compound & symmetry & case & method & remark & result \\
\hline
TiMg$_{7}$H$_{16}$ & Fm-3m & neutral Ti antisite on the Mg site (site 2 of 2), supercell size: 24 atoms & LDA & doubtful & spin polarisation in the vicinity of the Fermi level -0.15 % \\
Au$_{4}$Ni$_{3}$ & I4/mmm & Ga atom occupying an Au lattice site (13-fold site), 1 out of 20 & optPBE-vdW & doubtful & spin polarisation in the vicinity of the Fermi level -18.99 % \\
CoCu3Al4 & P4/mmm & (110) surface, 4.1 Å film & r²SCAN & doubtful & spin polarisation in the vicinity of the Fermi level -23.82 % \\
NiPtF$_{2}$ (11-20) surface & R-3m & slab thickness = 4.2 Å & PBEsol & doubtful & spin polarisation in the vicinity of the Fermi level -52.45 % \\
Co$_{3}$Y$_{2}$Ge (10-10) surface & P6$_{3}$/mmc & slab thickness = 4.5 Å & HSE06 & doubtful & spin polarisation in the vicinity of the Fermi level 32.52 % \\
Sn$_{6}$Cu$_{5}$Co & R-3 & Mn atom occupying a Cu lattice site (site 1 of 3), 1 out of 20 & HISS & doubtful & spin polarisation in the vicinity of the Fermi level -5.42 %; total spin magnetic moment of the cell 9.367 μB \\
Pt$_{2}$Ti & - & thin film exposing the (010) face, ~8 Å thick, outermost Pt replaced by Pd & HSE06 & - & spin polarisation in the vicinity of the Fermi level 7.75 %; maximum local spin moment 0.808 μB \\
RhSc$_{4}$Mg$_{3}$ & P4/mmm & - & HSE06 & doubtful & spin polarisation in the vicinity of the Fermi level 1.31 % \\
Co3Pt2Al & - & (110) film, about 8 Å thick ({110} on the underlying tetragonal axes), with Mn for the outermost Al & SOGGA & - & spin polarisation in the vicinity of the Fermi level -57.60 %; maximum local spin moment 3.264 μB \\
Cu$_{2}$NiCo$_{4}$ (11-20) surface & R3m & slab thickness = 3.7 Å & r²SCAN & doubtful & spin polarisation in the vicinity of the Fermi level -60.86 % \\
KOsOBr4 & - & Na substituting for K in a sheet, 1 in 4 & PBEsol & - & spin polarisation in the vicinity of the Fermi level -2.83 %; maximum local spin moment 0.068 μB \\
V$_{2}$W$_{2}$S$_{5}$Se$_{3}$ & P3m1 & neutral vanadium vacancy (next to 6 S), supercell size: 36 atoms & r2SCAN+D3(BJ) & doubtful: the k-mesh, or the interpolation on it, may be too coarse & spin polarisation in the vicinity of the Fermi level -4.07 %; total spin magnetic moment of the cell 3.542 μB \\
MnAl2Ge & - & (001) film, about 8 Å thick (on the ordered crystal's own axes) & r²SCAN & doubtful & spin polarisation in the vicinity of the Fermi level 51.33 % \\
Co$_{2}$Fe (110) surface & C2/m & slab thickness = 10.2 Å & PBEsol & doubtful & spin polarisation in the vicinity of the Fermi level -62.46 % \\
MgFeSn2O6 & R3 & neutral Sn-on-Fe antisite, 40-atom cell & r²SCAN & - & spin polarisation in the vicinity of the Fermi level -90.71 %; total spin magnetic moment of the cell 12 μB; maximum local spin moment 3.510 μB \\
CuAu I & - & Co atom occupying a Cu lattice site, 1 out of 16 & mBEEF & doubtful & spin polarisation in the vicinity of the Fermi level -4.69 % \\
Pd$_{5}$Pt$_{3}$ & R-3m & Ni atom occupying a Pd lattice site (site 3 of 3), 1 out of 20 & r²SCAN & doubtful & spin polarisation in the vicinity of the Fermi level -22.93 %; total spin magnetic moment of the cell 12.86 μB \\
MnAu6Ag2 & C2/m & (100) surface, 8.6 Å film & LDA & doubtful & spin polarisation in the vicinity of the Fermi level -7.36 % \\
PdCoFe$_{10}$ & C2/m & - & PBEsol & - & spin polarisation in the vicinity of the Fermi level -7.22 %; Voigt–Reuss–Hill shear modulus 89.79 GPa; Young's modulus (Voigt–Reuss–Hill average) 232.5 GPa; highest zone-center phonon frequency of the computed cell 331.4 1/cm; maximum local spin moment 2.714 μB; energy of mixing ΔE$_{mix}$ (reference states: Fe$_{5}$Co and Fe$_{5}$Pd, both in space group Cmmm) 12.58 meV per atom \\
VRb$_{2}$Cl$_{5}$Br & I4mm & neutral vanadium self-interstitial, supercell size: 36 atoms & r²SCAN & - & spin polarisation in the vicinity of the Fermi level 99.86 %; total spin magnetic moment of the cell 9 μB \\
Pt$_{5}$Co (010) surface & Cmmm & slab thickness = 5.8 Å & r2SCAN+rVV10 & doubtful & spin polarisation in the vicinity of the Fermi level -8.33 % \\
Co$_{2}$CaB$_{2}$N (100) surface & I4/mmm & slab thickness = 6.9 Å & PBEsol & doubtful & spin polarisation in the vicinity of the Fermi level -32.61 % \\
HfTi3VN5 & R3m & Fe substituting for V, 1 in 4 & PBEsol & - & spin polarisation in the vicinity of the Fermi level 0.48 % \\
Cr$_{2}$CoSe$_{4}$ (001) surface & C2/m & slab thickness = 10.9 Å & PBEsol & doubtful: the cells may differ in a second way, such as a distortion that only some of them made, so their differences needn't come from the stated change & spin polarisation in the vicinity of the Fermi level 9.63 %; maximum local spin moment 2.203 μB \\